Sc4SnGeN in Cmcm by r²SCAN → occupation n_3d per Sc atom 1.7, centre of gravity of the occupied Sc 3d states with respect to the Fermi energy -2.57 eV, occupation n_5s per Sn atom 1.4, centre of gravity of the occupied Sn 5s states with respect to the Fermi energy -8.02 eV, occupation n_5p per Sn atom 3.4, centre of gravity of the occupied Sn 5p states with respect to the Fermi energy -2.47 eV
GdAg2O4 in C2/c by r²SCAN → occupation n_4d per Ag atom 9.2, barycentre of the filled part of the Ag 4d band referenced to the valence band edge E_v -4.48 eV, occupation n_5d per Gd atom 1.1, barycentre of the filled part of the Gd 5d band referenced to the valence band edge E_v -3.67 eV, occupation n_4f per Gd atom 7.1, barycentre of the filled part of the Gd 4f band referenced to the valence band edge E_v -3.31 eV
Cs2PbO2 in P-1 by r2SCAN+rVV10 → occupation n_2p per O atom 5.1, barycentre of the filled part of the O 2p band referenced to the valence band edge E_v -1.45 eV
YPt2Cu3 in Imm2 by r²SCAN → occupation n_4d per Y atom 2.2, centre of gravity of the occupied Y 4d states with respect to the Fermi energy -3.20 eV, occupation n_5d per Pt atom 9.1, centre of gravity of the occupied Pt 5d states with respect to the Fermi energy -3.48 eV, occupation n_3d per Cu atom 9.8, centre of gravity of the occupied Cu 3d states with respect to the Fermi energy -2.81 eV